[rev-vdW-DF2] Hf5Si in R32: electronic density of states near the Fermi level (within about 0.2 eV) = 0.656 states/eV per atom
[HSE06 hybrid DFT] V3Ta2WC6 in P4mm: computed band-gap energy = 0.00 eV
[HSE06 hybrid DFT] ordered Mg0.25Cd0.75Te in P3m1: volume per atom = 34.9 Å³/atom
[r2SCAN meta-GGA] TaNb3AsBi3 in Pmm2, +2.4% strain applied along the [010] axis (remark: without LO-TO splitting): top zone-centre optical mode = 239 cm⁻¹
[r2SCAN meta-GGA] Ag3Ge in Pm-3m: electronic density of states near the Fermi level (within about 0.2 eV) = 0.303 states/eV per atom, mean magnitude of the group velocity on the Fermi surface = 10.98 10⁵ m/s, Hill shear modulus = 23.52 GPa, polycrystalline Young's modulus (Hill) = 65.30 GPa, C11 = 118.8 GPa, C12 = 86.71 GPa
[WC] CsRbThGeS4 in P2/m: computed direct band gap = 2.031 eV
[N12] Ba2TiSnO6 in Fm-3m: ΔEf = -2.65 eV/atom
[HSE06 hybrid DFT] RuRhGa2 in P4/mmm: lowest optical phonon frequency at Γ (imaginary shown as negative) = 118.1 cm⁻¹
[HSEsol] Nb3Pd2 in I4/mmm, biaxial ε∥ = +3%, (001) plane: volume per atom = 16.6 Å³/atom
[r2SCAN meta-GGA] Cd2BiSbO6 in R-3: volume per atom = 14.2 Å³/atom
[HSE06 hybrid DFT] Ge2MnSe4 in R-3m (remark: doubtful: it includes the strain energy of another functional's geometry): ΔEf = -0.37 eV/atom
[HSE06 hybrid DFT] AgCu2GaO4 in I-42m: maximum atom-resolved spin moment = 0.743 Bohr magnetons
[HSE06 hybrid DFT] NiPTe in P3m1: computed band-gap energy = 0.00 eV
[DFT (PBEsol)] ordered Cd0.75Hg0.25S0.75Te0.25 in Cm: K0 = 52 GPa
[DFT (PBEsol)] Rb3BAs2 in C2/c (remark: without LO-TO splitting): top zone-centre optical mode = 973 cm⁻¹
[PET-OMat-S+D3(BJ) (machine-learned potential)] Zr2Sn2PtS10 in P-3m1: C44 = 12.89 GPa, νH = 0.234
[PBE0-1/3] In4Al2NSbAs4 in Pm, [100] axis strained by +1.5%, remaining dimensions unchanged: computed direct band gap = 0.785 eV, strain energy per atom = 2.087 meV/atom, stress along the uniaxial loading direction (positive for tension) = 1.775 GPa
[DD-RSH-CAM+SOC] HfTeHBr in R3m: computed direct band gap = 2.483 eV
[r2SCAN meta-GGA] B2PSb in R3m, biaxial ε∥ = +1.5%, (11-20) plane: lattice strain perpendicular to the (11-20) planes = -0.428 %
[PET-MAD-S 1.6 (machine-learned potential)] ordered Cs3TeSe0.5S0.5 in P3, keeping the Fr6Te2SeS lattice: lowest optical phonon frequency at Γ (imaginary shown as negative) = 41.35 cm⁻¹
[DFT (PBEsol)] Cu3Nb2O8 in P-1 (remark: not the ground state): volume per atom = 11.4 Å³/atom
[r²SCAN+rVV10] Ta2O5 in Pmmn, biaxial ε∥ = +0.8%, (100) plane: strain energy per atom = 2.088 meV/atom, average of the two in-plane principal stresses (tension taken as positive) = 2.981 GPa
[DFT (PBEsol)] H4PbNCl3 in R3, +2.25% shear strain between [1-100] and [0001]: ε(0) = 15.6
[rVV10] Nb5Zn in P-62m, keeping the Zr5Zn lattice: electronic density of states near the Fermi level (within about 0.2 eV) = 1.449 states/eV per atom